Q: What does optB86b-vdW on r2SCAN geometries give for Sc diffusing by the vacancy mechanism in tantalum disilicide (space group P6_222) (substitutional on the Ta site, paired with V_Ta) (remark: not checked against measurements)?
A: The solute–vacancy binding energy (positive = attractive) is 0.12 eV.